Boltzmann equation in PET-OMat, on a structure that the potential relaxed and DFT didn't gives Fe2GeO4 (space group Fd-3m) (temperature: 300, grain: 50) a mean lattice thermal conductivity in grains of 50 nm at 300 K by the Boltzmann equation in a learned potential of 7.12 W/(m K).

Boltzmann equation in PET-MAD, on a structure that the potential relaxed and DFT didn't gives FePtSb6 (space group C2/m) (temperature: 300, grain: 50) a mean lattice thermal conductivity in grains of 50 nm at 300 K by the Boltzmann equation in a learned potential of 2.43 W/(m K).

Boltzmann equation in PET-MAD, on a structure that the potential relaxed and DFT didn't predicts that Mg3Nb6O11 (space group P-3m1) (temperature: 300, grain: 50) has a mean lattice thermal conductivity in grains of 50 nm at 300 K by the Boltzmann equation in a learned potential of 5.11 W/(m K).

Boltzmann equation in PET-MAD, on a structure that the potential relaxed and DFT didn't gives Y2Pt2O7 (space group Fd-3m) (temperature: 300, grain: 50) a mean lattice thermal conductivity in grains of 50 nm at 300 K by the Boltzmann equation in a learned potential of 6.33 W/(m K).